Y$_{3}$Se$_{2}$ (P$\bar{3}$m1), substitutional S impurity at the Se site (SSe), site fraction 1/14 by DFT-r2SCAN → lattice constant a 3.911 Å, lattice constant c 9.958 Å, mean distance from the doped site to its 6 nearest neighbours 2.795 Å, change in volume per atom -0.621 %
Ta$_{3}$V$_{2}$C$_{5}$ (C2/m), (100)-oriented surface, 17.7-Å-thick slab by DFT-r2SCAN → work function 4.23 eV
Mg2PbF6 (P-31m) by MS1 (remark: doubtful) → hole mass (harmonic mean over directions) 1.223 m_e
Y$_{3}$VO$_{7}$ (C222$_{1}$), neutral Y monovacancy (v$_{Y}$) (6-fold site), 44-atom supercell, referenced to the pure elements by DFT-PBEsol → formation energy 13.53 eV
PbSnS2 (C2/m), (010) surface, 12.3 Å film by DFT-PBEsol (remark: doubtful: the cells may differ in a second way, such as a distortion that only some of them made, so their differences needn't come from the stated change) → surface energy 0.33 J/m²
Na$_{3}$H$_{2}$I, film with its surfaces parallel to the (100) planes, around 9 Å in thickness, indices relative to the ordered structure's axes, outermost Na exchanged for K by DFT-HSE06 → theoretical band gap 3.91 eV
SrI$_{2}$ (R$\bar{3}$m) by HSE06+D3 → theoretical widest gap near the Fermi level 4.798 eV, theoretical gap between filled and empty levels 4.798 eV
RbSrSb (P4/nmm), (101) surface, 9.3 Å film by rSCAN → theoretical smallest direct gap 1.290 eV
BaGaAl (P4/nmm), substitutional Hg impurity at the Ga site (HgGa), site fraction 1/8 by PBEsol+D3(BJ) (remark: doubtful: it includes the strain energy of another functional's geometry) → substitution energy 0.16 eV
B2 PdAl (Pm$\bar{3}$m), substitutional Au impurity at the Pd site (AuPd), site fraction 1/16 by DFT (LDA) (remark: doubtful: it includes the strain energy of another functional's geometry) → substitution energy 0.97 eV
ScCrAs$_{2}$ (R$\bar{3}$m), (11$\bar{2}$0)-oriented surface, 5.6-Å-thick slab by DFT-r2SCAN → work function 4.50 eV
Cu4ZrS4 (I-42m), (001) surface, 10.7 Å film by DFT-r2SCAN → surface energy 0.23 J/m²